Within rev-vdW-DF2, Al(CH3CH(CH2)CH3)2(acac) on Al/Ir-terminated IrAl(110) (acac: acetylacetonate) is found to have an intramolecular C–H bond length of the adsorbed species of 1.17 Å, a longest intra-adsorbate Al-O bond length of 1.88 Å and a longest intra-adsorbate C-O bond length of 1.47 Å.